Simulation summary

We ran GGA-PBEsol on Cd2HgTe3 (cadmium mercury telluride) (#156) and found that its volume is 34.3 Å³ per atom.
When Ge6SiC (#6) is calculated with GGA-PBEsol, the volume is 19.4 Å³ per atom.
We ran GGA-PBEsol on ZrNi2P2 (I4/mmm) (+1% biaxial strain in the (100) plane) and found that its volume is 12.9 Å³ per atom.
We ran GGA-PBEsol on InGaZnO4 (indium gallium zinc oxide) (#160) (+2% uniaxial strain parallel to [0001]) and found that its volume is 11.8 Å³ per atom.